| Formula | Space group | Functional | Incompressibility [GPa] |
|---|---|---|---|
| TiV$_2$N | P4/nmm | r²SCAN | 200 |
| Sr$_5$Ge$_3$ | I4/mcm | r²SCAN | 32 |
| CaSn$_2$F$_6$ | P2$_1$/c | r2SCAN+rVV10 | 30 |
| ScTe$_3$ | Cmcm | r2SCAN+D4 | 45 |
| NbMn$_3$Pd$_{12}$ | P4/mmm | r²SCAN | 167 |
| MgSnO$_3$ | R3c | r²SCAN | 175 |
| LaTaO$_4$ | C2/c | r²SCAN | 137 |
| BaPt$_2$S$_3$ | P4$_1$2$_1$2 | r²SCAN | 71 |
| PdB2O4 | I-42d | r²SCAN | 205 |
| Ti$_3$Co$_2$Ga$_3$ | P-62m | r²SCAN | 145 |
| CaTh(AsO$_4$)$_2$ | I-4m2 | r²SCAN | 125 |
| Ca2AgSbO6 | P21/c | r²SCAN | 110 |
| RhBi3 | Pnma | r2SCAN+rVV10 | 49 |
| Mn$_2$NbS$_6$ | C2/m | r2SCAN+rVV10 | 39 |
| Y$_2$PtSn | Fm-3m | r²SCAN | 90 |
| ZrTa$_2$B$_4$ | Immm | r²SCAN | 278 |
| Ag16CuHg7Si8O32 | P2 | r²SCAN | 70 |
| SrAu2 | Imma | r²SCAN | 58 |
| Ag$_2$TeBr$_6$ | R-3 | r2SCAN+D4 | 16 |
| Zr$_3$NiN | Cmcm | r²SCAN | 164 |
| pyrochlore Lu$_2$Hf$_2$O$_7$ | Fd-3m | r2SCAN+rVV10 | 192 |
| HfOsSi | Ima2 | r²SCAN | 237 |
| MnNi$_2$ | Cmmm | r²SCAN | 176 |
| Li4Cr3Ti3Nb2O16 | Cm | r2SCAN+U | 149 |